## FeHfMnTa [P4mm, No. 99]
r2SCAN results
antiferromagnetic ordering temperature: 299 K
mean-field critical temperature: 378 K
energy width of the spin-wave spectrum: 305 meV
maximum spin wave speed c_max: 35 km/s
slowest spin-wave velocity vsw: 18 km/s